First-principles data

[r2SCAN+rVV10] bare (110) face of molybdenum, reaction AlEt3 → C6H14Al* + H* (by C-H scission; AlEt3 = triethylaluminium) at a full inhibitor layer of butanethiol (bound by BuSH → C4H9S* + ½ H2; 5.9 per nm²), less one molecule per cell,, in-plane cell area 1.54 nm² (remark: not checked against measurements; the inhibitors move aside, over an unknown barrier): reaction energy from the separated reactants to the adsorbed products = 0.64 eV
[RPBE//rev-vdW-DF2] the reaction CH3N(CH3)CH2CHN(CH)CH3* → CH3N(CH3)CH2CHN(C)CH3* + H* on Al/Co-terminated CoAl(110) (remark: not checked against measurements): reaction energy at infinite separation of the adsorbed species = -0.45 eV
[rev-vdW-DF2] the reaction Ru(chd)* → Ru(cyclo[CH2CHCHCHCHCH])* + H* on Ru(10-11), chd: 1,3-cyclohexadiene (remark: this method puts whole depositions too far uphill): reaction energy at infinite separation of the adsorbed species = -0.67 eV
[optB88-vdW//rev-vdW-DF2] the reaction CH3C(CH2)N* → CH3C(CH)N* + H* on Al/Ni-terminated NiAl(110) (remark: not checked against measurements): reaction energy at infinite separation of the adsorbed species = 0.24 eV
[RPBE//rev-vdW-DF2] surface reaction CH3NH(a) → CH3(a) + NH(a) over Al-terminated TiAl(110) (γ phase) (remark: not checked against measurements): reaction energy at infinite separation of the adsorbed species = -0.33 eV
[optB88-vdW//rev-vdW-DF2] reaction Mo((CH3)3CN)2(N(CH3)2)2(NH2)* + H* → Mo((CH3)3CN)2(N(CH3)2)(NH2)* + HN(CH3)2* on Mo/N-terminated β-Mo2N(001) (remark: this method puts whole depositions too far uphill): reaction energy at infinite separation of the adsorbed species = -1.87 eV
[optB88-vdW//r2SCAN+rVV10] bare W(110), reaction SiH2(NEt2)2 → SiH(NEt2)2* + H* (SiH2(NEt2)2 = bis(diethylamino)silane), 1.13 nm² cell (remark: not checked against measurements): reaction energy from the separated reactants to the adsorbed products = -3.62 eV
[rev-vdW-DF2//r2SCAN+rVV10] otherwise H-covered GaN(0001), with one Mg atom in the nearest like top site that isn't bonded to the site, reaction NH2* + H* → NH3(g) (recombinative desorption) at two neighbouring top atoms (Ga-NH2 and Ga-H), H on three top atoms in four, 1.05 nm² cell (remark: not checked against measurements; the surface rearranged as it relaxed): reaction energy to the separated products = 0.49 eV, reaction energy with products still adsorbed = -0.79 eV, desorption energy of the gas-phase product = 1.28 eV
[HSE06-D3(BJ)//r2SCAN+rVV10] Cu2O(100) with 5.6 bridging OH per nm² (a model of copper's native oxide), reaction O-H* + Ru(dmpd)2 → O-Ru(dmpd)* + Hdmpd (Ru(dmpd)2 = bis(2,4-dimethylpentadienyl)ruthenium), 1.43 nm² cell (remark: not checked against measurements): reaction energy from the separated reactants to the adsorbed products = -0.23 eV, net reaction energy with reactants and products at infinite separation = 0.62 eV, E_des of the gaseous product = 0.85 eV
[RPBE//r2SCAN+rVV10] hydroxylated α-Al2O3(0001) with 15.3 bridging OH/nm², reaction O-H* + CoCp2 → O-Co(C5H5)* + CpH (first ligand exchange), in-plane supercell area 1.37 nm² (remark: not checked against measurements; its electronic state is in doubt): net reaction energy including product desorption, from separated reactants to separated products = 1.34 eV, energy of reaction from isolated reactants to isolated products, at the best site identified = 1.18 eV
[rev-vdW-DF2//r2SCAN+rVV10] a-SiO2 slab with 4.1 surface OH per nm², reaction [C11H19O2]* + Mo(CO)6 → [C11H19O2]Mo(CO)5* + CO at a full inhibitor layer of 2,2,6,6-tetramethyl-3,5-heptanedione (enol) (bound by Hthd + OH* → C11H19O2* + H2O; 1.4 per nm²), in-plane cell area 1.45 nm² (remark: not checked against measurements; one patch of a glass that a learned potential made; the reference layer relaxed to a lower form; the slab has a lower form): reaction energy from the separated reactants to the adsorbed products = 0.99 eV, net reaction energy with reactants and products at infinite separation = 1.14 eV
[r2SCAN+rVV10//rev-vdW-DF2] surface reaction NH(ads) → H(ads) + N(ads) on Si-terminated TaSi2(10-12) (remark: not checked against measurements; the surface itself rearranges): reaction energy at infinite separation of the adsorbed species = 0.23 eV
[optB88-vdW//r2SCAN+rVV10] NH2/NH-terminated amorphous Si3N4 (4.3 NH2/nm², 4.3 NH/nm²), reaction [C2H2N3]* + Ru(tmm)(CO)3 → [C2H2N3]Ru(tmm)(CO)2* + CO (Ru(tmm)(CO)3 = tricarbonyl(trimethylenemethane)ruthenium) at a full inhibitor layer of 1,2,4-triazole (bound by triazole + NH2* → C2H2N3* + NH3; 3.4 per nm²), less one molecule per cell,, in-plane cell area 1.16 nm² (remark: not checked against measurements; its edge-sharing tetrahedra may be unusually reactive; one patch of a glass that a learned potential made; the slab has a lower form): reaction energy from the separated reactants to the adsorbed products = -0.01 eV
[rev-vdW-DF2] Rh(CH2CHCH2)3 + O → Rh(CH2CHCH2)2 + CH2CHCH2O reaction with all species adsorbed on Rh(111) (remark: this method puts whole depositions too far uphill): reaction energy at infinite separation of the adsorbed species = -1.78 eV
[optB88-vdW//rev-vdW-DF2] decomposition of surface-bound CH2CCCCH2 to CH2CC* and CH2C* on Ru/Si-terminated CsCl-type RuSi (110) (remark: not checked against measurements): reaction energy at infinite separation of the adsorbed species = -0.29 eV
[rev-vdW-DF2] SiH2I* → SiH2* + I* on the Si-terminated tetragonal WSi2(112) surface (remark: not checked against measurements): reaction energy at infinite separation of the adsorbed species = -0.56 eV